First-principles data

crystal & symmetry & case & method & remark & result \\
\hline
HfO2 & Pca2_1 & Ta dopant on a Hf site (TaHf), charge -1, spin 1, about C1 symmetry, nucleus: Ta with 7 O at 2.12 to 2.31 Å, part of the defect and with the most spin & HSE06 & transition-metal guests' couplings missed their lab check; the electron may be partly the host's own; the orbital term is left out, and may be large; the isotropic part lacks core polarization; in a test radical the isotropic part was over 25% off the all-electron value & anisotropic hf constant b(¹⁸¹Ta) (defined by A∥ = a + 2b) 16.1 MHz \\
α-cristobalite SiO2(101) surface with a single-silanol density of 4.9 nm⁻² & - & reaction O-Co(C5H5)* + H2S → O-Co(SH)* + CpH (co-reactant's ligand exchange; following O-H* + CoCp2 → O-Co(C5H5)* + CpH; the grafted Co is bonded to one O and one OH of the surface), in-plane supercell area 1.63 nm² & RPBE//r2SCAN+rVV10 & r2SCAN+rVV10 missed its lab check on barriers; a higher saddle may lie on the way; a spin crossing wasn't calculated; the reference surface isn't in its lowest form & activation energy from the adsorbed state 0.58 eV; barrier for the back reaction of the adsorbed products 0.41 eV; overall reaction barrier, maximum energy rise from any state to a subsequent state, including product desorption 0.73 eV \\